compound & system & method & remark & result \\
\hline
Ge(111) with a full layer of H, one on each top Ge atom & etch step (*Ge)GeI3 + I(g) → *Ge• + GeI4(g) (I• breaking the last Ge-Ge back bond), periodic surface cell, 1.25 nm² in area & r2SCAN+rVV10 & its electronic state is in doubt; other bonds change too; without the halogen atom's spin-orbit coupling & zero-point energy correction to the reaction energy, from separated reactants to separated products -0.01 eV \\
otherwise H-covered Si(110) & reaction GeCl3* + H* → GeCl2* + HCl(g) (elimination from an adsorbed fragment; the group's Cl leaves with the other site's H) at two bonded surface atoms (Si-GeCl3 and Si-H), 1.25 nm² cell & r2SCAN+rVV10 & - & ZPE change from reactants to separated products -0.07 eV \\
Si$_{0.5}$Ge$_{0.5}$(100)-(2×1) with one H per dimer atom & etch step H(g) → H (on its neighbour Si), with the surface's Ge-Si parted (the first reaction of H• near the Ge-Si dimer bond of (*Si)2(*SiH)GeH), near the site: one Si atom starts bonded to H at 1.49, Ge at 2.38, Ge at 2.39, Ge at 2.44 Å, 1.22 nm² cell & r2SCAN+rVV10 & one random arrangement of the alloy & change in zero-point energy from the separated reactants to the product 0.20 eV \\